Calculated properties

Q: What does HSE give for Au on C's site in C [Fd-3m] (charge -2, spin 1/2, about Cs symmetry, nucleus: Au with 7 C at 1.91 to 2.53 Å, part of the defect, 1.92 Å from the atom with the most spin) (remark: transition-metal guests' couplings missed their lab check; the orbital term is left out, and may be large)?
A: The A_iso(¹⁹⁷Au) is -49.3 MHz and the gold-197 anisotropic hf parameter b (A∥ = a + 2b) is 38.3 MHz.

Task: estimate the HSE result for a gold–sodium defect pair (Au_Si–Na_i) in c-Si (charge +1, spin 1/2, about Cs symmetry, nucleus: Au with 4 Si at 2.42 to 2.49 Å and 1 Na at 2.68 Å, part of the defect, 2.42 Å from the atom with the most spin) (remark: transition-metal guests' couplings missed their lab check; the ground state is unsure).
Answer: A_iso(¹⁹⁷Au) -35.1 MHz and gold-197 anisotropic hf parameter b (A∥ = a + 2b) 18.0 MHz

Task: estimate the HSE result for Au on Mg's site in MgO [Fm-3m] (charge 0, spin 1/2, about D4h symmetry, nucleus: Au with 6 O at 2.19 to 2.37 Å, part of the defect and with the most spin) (remark: transition-metal guests' couplings missed their lab check; the orbital term is left out, and may be large).
Answer: A_iso(¹⁹⁷Au) -192 MHz and gold-197 anisotropic hf parameter b (A∥ = a + 2b) -24.9 MHz